Computed values

Task: estimate the r²SCAN+rVV10 result for SnRb2Br3Cl (space group Immm, No. 71).
Answer: computed smallest direct gap 1.24 eV and computed band-gap energy (incl. SOC) 1.12 eV

Task: estimate the r2SCAN result for Cr5Ni5Rh2 (space group C2/m).
Answer: computed electronic band gap 0.00 eV

Q: What does r2SCAN give for HfRuSn (space group P-62m)?
A: The E_form is -0.55 eV/atom.

Q: What does r2SCAN give for intermetallic AgZn14Ga (space group Amm2, No. 38)?
A: The number of electrons in occupied 4d states per Ag atom is 9.8, the band center ε_4d − EF of occupied Ag states is -5.77 eV, the number of electrons in occupied 3d states per Zn atom is 10, the band center ε_3d − EF of occupied Zn states is -7.90 eV, the number of electrons in occupied 4s states per Ga atom is 1.6 and the band center ε_4s − EF of occupied Ga states is -6.96 eV.

Task: estimate the r2SCAN result for intermetallic V3Ru4Cu (space group R-3m, No. 166).
Answer: computed electronic band gap 0.00 eV

Q: What does r²SCAN+rVV10 give for the vanadium oxide VO3 (space group C2/m, No. 12)?
A: The average V Bader charge is 2.29 e and the average O Bader charge is -0.76 e.

Task: estimate the r2SCAN result for intermetallic SrAg (space group Cmcm, No. 63) (remark: metallic, and in good metals electrons carry most of the heat).
Answer: K/G 2.07, longitudinal wave speed cL 3.11 km/s, shear wave velocity 1.69 km/s, average elastic wave velocity vm 1.88 km/s, Debye temperature θD 177 K and minimum lattice thermal conductivity κ_min 0.36 W/m·K

Q: What does r²SCAN+rVV10 give for Tl2CeI6 (space group R-3)?
A: The K/G is 3.04, the longitudinal wave speed cL is 1.79 km/s, the shear wave velocity is 0.85 km/s, the average elastic wave velocity vm is 0.96 km/s, the Debye temperature θD is 82 K and the minimum lattice thermal conductivity κ_min is 0.16 W/m·K.

Task: estimate the r2SCAN result for the hafnium rhodium selenide Hf6RhSe2 (space group P-62m, No. 189).
Answer: Re εr at 633 nm wavelength -4.1 and ε2 at 633 nm 25

Q: What does r2SCAN give for ordered Ba0.5Sr0.5Sn3 (space group P-6m2, No. 187)?
A: The hyperbolic window width is 0.26 eV and the mean ε2 over 800–2500 nm (interband only, no Drude term) is 24.

Q: What does r2SCAN give for the potassium iron titanium sulfide KFeTiS3 (space group Cmcm, No. 63)?
A: The magnetization M is 0.00 Bohr magnetons per atom.

Q: What does r2SCAN give for MnPtCu4 (space group C2/m)?
A: The resistivity–mean free path product along the worst axis is 16.4 ×10⁻¹⁶ Ω m².